Simulation summary

- lanthanum tristannide (111) (Pm3̄m)/indium monoselenide (0001) (R3m) junction: r2SCAN+rVV10 minimum distance across the interface d_min 3.22 Å, interfacial dipole energy -0.54 eV
- NiMnSb(110) (F4̄3m)/Ni₃Sn₄(001) (C2/m) junction: r2SCAN+rVV10 W_sep 1.92 J m⁻², minimum distance across the interface d_min 2.45 Å, work function difference (NiMnSb minus Ni₃Sn₄) 0.11 eV
- rhodium(001) in contact with tungsten trioxide (1̄01) (monoclinic tungsten trioxide structure): r2SCAN+rVV10 vertical distance across the interface 1.58 Å
- titanium diboride (101̄2) (P6/mmm)/nickel oxide (100) (Fm3̄m) stack: r2SCAN+rVV10 with HSE06 band edges (remark: this method failed a lab check: a barrier's change between two metals on one substrate) electron Schottky barrier 2.33 eV, hole Schottky barrier 2.30 eV
- lead titanate (100) (P4mm)/zirconia(001) (P4₂/nmc) interface: r2SCAN+rVV10 with HSE06 band edges hole barrier from PbTiO₃ into ZrO₂ 1.92 eV, electron barrier from ZrO₂ into PbTiO₃ -0.91 eV
- I-42d CdGeAs2(110) on I-42d AgGaSe2(110), fit 3: DFT-HSE06 (remark: this method missed its lab check) hole barrier from CdGeAs₂ into AgGaSe₂ 0.72 eV, electron barrier from AgGaSe₂ into CdGeAs₂ -0.23 eV
- barium trisulfide (101) (P4̄2₁m)/Cu₂HgSiSe₄(010) (Pmn2₁) interface: r2SCAN+rVV10 with HSE06 band edges hole barrier from BaS₃ into Cu₂HgSiSe₄ 0.03 eV, electron barrier from Cu₂HgSiSe₄ into BaS₃ 1.44 eV
- Sc substituting for Ni at the NiSi(100)/Si(111) interface, 1.3×10¹⁴ per cm²: DFT-HSE06 (remark: another sort of site lies lower; an idealized interface; the same calculation in r2SCAN failed its lab check) ΔΦBn (doped − undoped) 0.08 eV
- cadmium(0001) (P6₃/mmc)/CaZn₂P₂(0001) (P3̄m1) stack: r2SCAN+rVV10 with HSE06 band edges (remark: this method failed a lab check: a barrier's change between two metals on one substrate) electron Schottky barrier 1.05 eV, hole Schottky barrier 0.44 eV
- aluminum tetraoxycarbide (110) (Cmc2₁)/zinc sulfide (110) (F4̄3m) junction: r2SCAN+rVV10 W_sep 0.61 J m⁻², minimum distance across the interface d_min 1.97 Å, interfacial dipole energy 0.41 eV
- copper(111) contact to 1L-PtS₂: r2SCAN+rVV10 with HSE06 band edges (remark: this method failed a lab check: a barrier's change between two contacts, against spectra) electron Schottky barrier 1.013 eV, hole Schottky barrier 1.637 eV
- thallium fluoroberyllate (001) (Pnma)/barium titanate (010) (Amm2) junction: r2SCAN+rVV10 W_sep 0.75 J m⁻², minimum distance across the interface d_min 2.17 Å, interfacial dipole energy -0.37 eV
- silicon(111)–dicobalt silicide interface, with segregated Pt: DFT-r2SCAN interface energy per unit area -0.24 J m⁻²
- 3C-SiC(001)–ZrAg interface: DFT-r2SCAN interface energy per unit area 1.85 J m⁻²
- ZrSi2 on Si(110), with segregated Al: r2SCAN with HSE06 band edges (remark: this method failed its lab check) electron Schottky barrier 0.41 eV, hole Schottky barrier 0.70 eV
- P6/mmm VB2(10-11) on R-3c Cr2O3(10-11): r2SCAN+rVV10 with HSE06 band edges (remark: this method failed a lab check: a barrier's change between two metals on one substrate) electron Schottky barrier 2.04 eV, hole Schottky barrier 2.50 eV
- bilayer with germanium selenide on top of phosphorene: r2SCAN+rVV10 with HSE06 band edges electron barrier from phosphorene into GeSe 0.612 eV
- a-Ge₂Nb₂O₉ on top of 1L-WSe₂: dielectric-dependent PBE0 (remark: a learned potential made the glass; this method failed its lab check) calculated Eg of the dielectric 6.229 eV
- P63/mmc WS2(0001) on P-43m Cu3TaS4(110): r2SCAN+rVV10 with HSE06 band edges hole barrier from WS₂ into Cu₃TaS₄ -0.23 eV, electron barrier from Cu₃TaS₄ into WS₂ -1.57 eV
- zinc(0001) in contact with magnesium fluoride (110) (rutile structure): r2SCAN+rVV10 with HSE06 band edges electron Schottky barrier 2.40 eV
- Co₂MnSn(110) (Fm3̄m)/chromium(110) (Im3̄m) junction: r2SCAN+rVV10 W_sep 4.87 J m⁻², minimum distance across the interface d_min 2.48 Å, work function difference (Co₂MnSn minus Cr) -0.23 eV
- tin disulfide (0001) (P3̄m1)/gallium nitride (111)A (F4̄3m) junction: r2SCAN+rVV10 W_sep 1.22 J m⁻², minimum distance across the interface d_min 1.67 Å, interfacial dipole energy 0.46 eV
- nickel germanide (001) (Pnma)/cadmium sulfide (110) (F4̄3m) junction: r2SCAN+rVV10 minimum distance across the interface d_min 2.29 Å, interfacial dipole energy -0.43 eV
- 6H-SiC(0001̄)–ZrPd₃ interface: r2SCAN with HSE06 band edges (remark: this method failed its lab check) electron Schottky barrier 1.09 eV, hole Schottky barrier 1.81 eV
- ruthenium dioxide (110) (P4₂/mnm)/zirconium silicate (100) (I4₁/amd) stack: r2SCAN+rVV10 with HSE06 band edges (remark: this method failed a lab check: a barrier's change between two metals on one substrate) electron Schottky barrier 3.50 eV, hole Schottky barrier 2.99 eV
- Pmmn Ag3Sn(001) on I41/amd ZrSiO4(110): r2SCAN+rVV10 (remark: this method failed a lab check: work of separation) W_sep 0.50 J m⁻²
- MoSi2 on ZnS(110): r2SCAN with HSE06 band edges (remark: this method failed a lab check: a barrier's change between two contacts on one III–V crystal; this method failed a lab check: a barrier's change between two nitrides or other such compounds on Si or Ge) electron Schottky barrier 1.53 eV, hole Schottky barrier 1.83 eV
- magnesium aluminate (110) (Fd3̄m)/antimony selenide (100) (Pnma) interface: r2SCAN+rVV10 with HSE06 band edges hole barrier from MgAl₂O₄ into Sb₂Se₃ -2.33 eV, electron barrier from Sb₂Se₃ into MgAl₂O₄ 3.60 eV
- P-4m2 CdZnTe2(100) [zincblende (110)] on I-42d CuInTe2(110): r2SCAN+rVV10 with HSE06 band edges hole barrier from CdZnTe₂ into CuInTe₂ -0.39 eV, electron barrier from CuInTe₂ into CdZnTe₂ 0.31 eV
- potassium iodide (100) (Fm3̄m)/hafnium diselenide (0001) (P3̄m1) interface: r2SCAN+rVV10 with HSE06 band edges hole barrier from KI into HfSe₂ -0.14 eV, electron barrier from HfSe₂ into KI 3.57 eV
- Ba₅Sb₄(100) (Cmce)/zinc indium telluride (100) (I4̄) interface: r2SCAN+rVV10 with HSE06 band edges hole barrier from Ba₅Sb₄ into ZnIn₂Te₄ 0.67 eV, electron barrier from ZnIn₂Te₄ into Ba₅Sb₄ -0.07 eV
- a-Ca₀.₈Al₀.₂O₁.₁ on top of SiGe: dielectric-dependent PBE0 (remark: a learned potential made the glass; this method failed its lab check) calculated Eg of the dielectric 5.474 eV